DFT results

Cu2ZnGeSe3Te (Cm, monoclinic), same cell size and shape as Cu2ZnSnSe3Te by PBEsol → nearest-neighbor distance averaged over all atoms 2.456 Å, mean Ge-site bond distance (CN = 4) 2.521 Å
Ge4SSe3 (Pm, monoclinic), uniaxial strain ∥ [010]: +2%, transverse dimensions constant by r2SCAN+rVV10 → hole effective mass (harmonic mean over directions) 1.394 m_e, ΔE vs. the undeformed cell 2.401 meV per atom, axial stress under uniaxial loading (tensile positive) 1.786 GPa
GeSi6C (Amm2, orthorhombic) by MS0 (remark: doubtful: it includes the strain energy of another functional's geometry) → formation energy from the elements 0.26 eV atom⁻¹
In3BSb4 (Amm2, orthorhombic) by MACE-MPA-0 (machine-learned potential) → lowest ω_opt(Γ) (< 0 if imaginary) 27.45 cm^-1
rock-salt SnAs (Fm-3m) by PBEsol (remark: without LO-TO splitting) → highest-frequency Γ mode without LO–TO splitting 95 cm^-1
ZrMo2C2 (Immm, orthorhombic) by HSE06 → density of states N(E) averaged over approximately E_F ± 0.2 eV 0.428 states/eV per atom
La2PdAs2 (P63/mmc, hexagonal), +3% (0001) biaxial strain, out-of-plane dimension fixed by HSE06 → density of states N(E) averaged over approximately E_F ± 0.2 eV 0.072 states/eV per atom
C3HClO3 (P21/c, monoclinic) by GW (G₀W₀@HSE06) → calculated band-gap energy 8.15 eV